Computed values

With DFT (PBE), we obtain for h-BN-type magnesia (+1.5% [0001] uniaxial strain) a softest optical mode frequency at q = 0 (negative if unstable) of 283.4 1/cm and a mean clamped-ion dielectric constant of 2.989. Experiment gives unstrained MgO (Fm-3m) an electronic permittivity of 2.95 (table mostly at 300 K).
Calculations on orthorhombic zirconium germanate in P21212, no. 18 with rigid-ion Morse (force field) yield a softest optical mode frequency at q = 0 (negative if unstable) of 95.89 1/cm.